Crystal & Space group & Case & Theory & Remark & Result \\
\hline
rhombohedral B12 N1 Sc2 Zr5 & R$\bar{3}$m & - & DFT (r2SCAN) & - & enthalpy of formation -1.1 eV/atom \\
orthorhombic Al1 Ir1 Os1 Si3 & Aea2 & - & DFT (r2SCAN) & - & ion-clamped dielectric constant (r²SCAN) 16.77 \\
Zr3Se4 & Cmmm & (111) surface & DFT (r2SCAN) & perhaps lowered by a distortion & surface energy 0.6 J/m² \\
tetragonal Ba3 Mo1 N4 (110) surface & P$\bar{4}$2$_{1}$c & - & DFT (r2SCAN) & perhaps lowered by a distortion & surface energy 0.6 J/m² \\
rhombohedral ordered Ga$_{0.2}$Al$_{0.8}$As & R3m & - & DFT (r2SCAN) & - & net magnetization 0.0 μB/atom \\
K2V3O8 & P21212 & - & hybrid DFT (HSE06) & - & V/N 17 Å³/atom \\
hexagonal Ga2 In1 Ni3 & P6/mmm & - & DFT (r2SCAN) & - & ρ 8.06 g cm⁻³; cohesive energy 4.02 eV/atom; DOS(E$_{F}$) 0.442 per eV per atom \\
orthorhombic K2 S2 Te1 & Cmc2$_{1}$ & - & r²SCAN+rVV10 & - & net magnetization 0.0 μB/atom \\